With PBEsol, we obtain for Ti substituting for Pd in A15 V3Pd (Pm-3n) (1 in 8) an energy of substitution of 0.32 eV.